Relaxed structures from a DFT study of BH3 adsorbed on Mo(321) precovered with 6.3 Br per nm²

They can include metastable forms and reference structures, such as a clean host or a free molecule. Learned potentials proposed many of the starting structures, and made any amorphous part.

A slab (BBr7H3Mo66), relaxed in rev-vdW-DF2 with the first 30 atoms held:
77
Lattice="9.9571 0 0 -1.9914 11.1768 0 0 0 22.5" pbc="T T F"
Mo 0 0 6
Mo 7.966 1.863 6
Mo 5.974 3.726 6
Mo 3.983 5.588 6
Mo 1.991 7.451 6
Mo 0 9.314 6
Mo 2.987 0.532 6.841
Mo 0.996 2.395 6.841
Mo 8.961 4.258 6.841
Mo 6.97 6.121 6.841
Mo 4.978 7.983 6.841
Mo 2.987 9.846 6.841
Mo 5.974 1.065 7.683
Mo 3.983 2.927 7.683
Mo 1.991 4.79 7.683
Mo 0 6.653 7.683
Mo 7.966 8.516 7.683
Mo 5.974 10.379 7.683
Mo 8.961 1.597 8.525
Mo 6.97 3.46 8.525
Mo 4.978 5.322 8.525
Mo 2.987 7.185 8.525
Mo 0.996 9.048 8.525
Mo -0.996 10.911 8.525
Mo 3.983 0.266 9.366
Mo 1.991 2.129 9.366
Mo 0 3.992 9.366
Mo 7.966 5.854 9.366
Mo 5.974 7.717 9.366
Mo 3.983 9.58 9.366
Mo 6.983 0.794 10.205
Mo 5.001 2.658 10.213
Mo 2.992 4.54 10.217
Mo 1.011 6.378 10.212
Mo -0.978 8.25 10.224
Mo 6.992 10.123 10.225
Mo 6.011 5.057 11.019
Mo 4.012 6.915 11.049
Mo 0.034 1.321 11.065
Mo 8.011 3.17 11.054
Mo 2.013 8.75 11.052
Mo 0.035 10.629 11.081
Mo 4.986 0.005 11.918
Mo 2.996 1.855 11.859
Mo 1.027 3.72 11.931
Mo -0.974 5.595 11.868
Mo 7.001 7.461 11.884
Mo 4.981 9.317 11.871
Mo 5.996 2.403 12.724
Mo 4.047 4.215 12.689
Mo 7.987 9.794 12.731
Mo 7.955 0.469 12.772
Mo 2.013 6.083 12.836
Mo 0.002 7.913 12.796
Mo 9.002 3.03 13.472
Mo 6.999 4.794 13.458
Mo 5.011 6.68 13.457
Mo 2.993 8.592 13.516
Mo 1.01 10.345 13.478
Mo 0.973 1.009 13.588
Mo 3.871 1.662 14.307
Mo 2.132 3.453 14.344
Mo 7.936 7.181 14.313
Mo 5.883 9.013 14.334
Mo 3.991 10.925 14.304
Mo -0.187 5.255 14.42
B 3.448 5.456 14.622
H 2.389 6.277 14.694
H 4.394 6.073 15.224
Br 8.882 1.197 15.28
H 3.257 4.556 15.506
Br 2.252 0.058 15.831
Br 7.53 5.183 16.054
Br 3.789 8.977 16.116
Br 5.567 1.51 16.27
Br 7.513 8.742 16.365
Br 0.844 4.081 16.553

A slab (BBr7H3Mo66), relaxed in rev-vdW-DF2 with the first 30 atoms held:
77
Lattice="9.9571 0 0 -1.9914 11.1768 0 0 0 22.5" pbc="T T F"
Mo 0 0 6
Mo 7.966 1.863 6
Mo 5.974 3.726 6
Mo 3.983 5.588 6
Mo 1.991 7.451 6
Mo 0 9.314 6
Mo 2.987 0.532 6.841
Mo 0.996 2.395 6.841
Mo 8.961 4.258 6.841
Mo 6.97 6.121 6.841
Mo 4.978 7.983 6.841
Mo 2.987 9.846 6.841
Mo 5.974 1.065 7.683
Mo 3.983 2.927 7.683
Mo 1.991 4.79 7.683
Mo 0 6.653 7.683
Mo 7.966 8.516 7.683
Mo 5.974 10.379 7.683
Mo 8.961 1.597 8.525
Mo 6.97 3.46 8.525
Mo 4.978 5.322 8.525
Mo 2.987 7.185 8.525
Mo 0.996 9.048 8.525
Mo -0.996 10.911 8.525
Mo 3.983 0.266 9.366
Mo 1.991 2.129 9.366
Mo 0 3.992 9.366
Mo 7.966 5.854 9.366
Mo 5.974 7.717 9.366
Mo 3.983 9.58 9.366
Mo 6.986 0.809 10.229
Mo 5 2.662 10.22
Mo 3.006 4.525 10.215
Mo 1.011 6.391 10.176
Mo -0.987 8.257 10.235
Mo 6.983 10.111 10.207
Mo 4.023 6.913 11.045
Mo 0.039 1.305 11.068
Mo 8.008 3.179 11.076
Mo 6.028 5.043 11.056
Mo 2.027 8.768 11.067
Mo 0.029 10.631 11.072
Mo 1.038 3.721 11.841
Mo 3.018 1.837 11.923
Mo -0.964 5.575 11.901
Mo 6.986 7.481 11.865
Mo 4.994 9.315 11.91
Mo 3.005 11.164 11.855
Mo 7.975 0.475 12.725
Mo 4.005 4.222 12.747
Mo 1.996 6.094 12.729
Mo -0.007 7.913 12.7
Mo 6.001 2.338 12.795
Mo 7.943 9.786 12.825
Mo 0.967 1.191 13.472
Mo 8.989 2.895 13.513
Mo 7.013 4.938 13.5
Mo 5.01 6.654 13.47
Mo 2.971 8.531 13.511
Mo 0.982 10.349 13.557
Mo 4.003 1.518 14.293
Mo 2.053 3.566 14.341
Mo 0.039 5.231 14.256
Mo 3.848 10.892 14.3
Mo 7.921 7.129 14.396
Mo 5.978 9.026 14.353
H 2.377 6.676 14.494
B 3.284 5.593 14.637
H 4.267 6.137 15.231
Br 7.01 3.118 15.325
Br -1.062 10.544 15.293
H 2.772 4.948 15.6
Br 2.255 9.382 15.916
Br 5.55 10.901 16.239
Br -0.299 6.532 16.383
Br 3.042 2.329 16.529
Br 6.433 7.598 16.513

A slab (BBr7H3Mo66), relaxed in rev-vdW-DF2 with the first 30 atoms held:
77
Lattice="9.9571 0 0 -1.9914 11.1768 0 0 0 22.5" pbc="T T F"
Mo 0 0 6
Mo 7.966 1.863 6
Mo 5.974 3.726 6
Mo 3.983 5.588 6
Mo 1.991 7.451 6
Mo 0 9.314 6
Mo 2.987 0.532 6.841
Mo 0.996 2.395 6.841
Mo 8.961 4.258 6.841
Mo 6.97 6.121 6.841
Mo 4.978 7.983 6.841
Mo 2.987 9.846 6.841
Mo 5.974 1.065 7.683
Mo 3.983 2.927 7.683
Mo 1.991 4.79 7.683
Mo 0 6.653 7.683
Mo 7.966 8.516 7.683
Mo 5.974 10.379 7.683
Mo 8.961 1.597 8.525
Mo 6.97 3.46 8.525
Mo 4.978 5.322 8.525
Mo 2.987 7.185 8.525
Mo 0.996 9.048 8.525
Mo -0.996 10.911 8.525
Mo 3.983 0.266 9.366
Mo 1.991 2.129 9.366
Mo 0 3.992 9.366
Mo 7.966 5.854 9.366
Mo 5.974 7.717 9.366
Mo 3.983 9.58 9.366
Mo 6.987 0.809 10.223
Mo 4.994 2.662 10.21
Mo 3.008 4.519 10.224
Mo 1.014 6.383 10.182
Mo -0.981 8.25 10.232
Mo 6.984 10.12 10.208
Mo 0.022 10.638 11.028
Mo 0.043 1.312 11.081
Mo 8.001 3.191 11.067
Mo 6.028 5.042 11.06
Mo 4.024 6.914 11.052
Mo 2.031 8.758 11.062
Mo 2.996 11.164 11.841
Mo 3.007 1.857 11.933
Mo 1.031 3.696 11.888
Mo -0.962 5.578 11.905
Mo 6.983 7.486 11.866
Mo 4.987 9.312 11.908
Mo 7.982 0.476 12.718
Mo 1.983 6.089 12.726
Mo -0.008 7.955 12.705
Mo 5.999 2.339 12.789
Mo 4.015 4.242 12.752
Mo 7.951 9.807 12.79
Mo 1.019 1.01 13.487
Mo 8.957 2.913 13.537
Mo 7.022 4.951 13.495
Mo 5.007 6.666 13.481
Mo 2.977 8.539 13.524
Mo 0.989 10.402 13.478
Mo 4.038 1.514 14.291
Mo 0.022 5.294 14.266
Mo 3.894 10.868 14.295
Mo 2.073 3.584 14.383
Mo 7.933 7.169 14.4
Mo 6.011 9.072 14.357
H 2.38 6.724 14.468
B 3.253 5.585 14.632
H 4.243 6.086 15.242
Br 6.891 3.144 15.295
H 2.647 5.007 15.604
Br 0.263 2.019 15.767
Br 1.994 9.538 15.832
Br 5.502 10.845 16.304
Br -0.282 6.591 16.398
Br 3.56 2.55 16.534
Br 6.429 7.596 16.497
